First-principles data

1. CdZn3SSe3 [#160], -1% [1-100] uniaxial strain: DFT (LDA) hole effective mass (harmonic mean over directions) 0.246 mₑ, strain energy 0.566 meV atom⁻¹, uniaxial normal stress (compression negative) -0.728 GPa
2. ordered AlAs0.5Sb0.5 [#160], (0001)-plane biaxial strain: +1.5%: MACE-MPA-0 (machine-learned potential) strain energy 4.188 meV atom⁻¹, direction-averaged in-plane stress σ_ip (positive for tension) 1.657 GPa